With DFT (LDA), we obtain for Mg2ZnS2Te (Cmc21) an energy of formation of -1.05 eV per atom. With DFT (LDA), we obtain for MgPd2Cu (P4/mmm) (remark: doubtful: it includes the strain energy of another functional's geometry) an energy of formation of -0.48 eV per atom. Calculations on Ti4Zr3VGe4 (I-42m) with DFT-r2SCAN yield an energy of formation of -0.49 eV per atom. With SevenNet-0 (machine-learned potential), we obtain for Zr2S3Se (P3m1) (remark: doubtful: it includes the strain energy of another functional's geometry) an energy of formation of -1.34 eV per atom.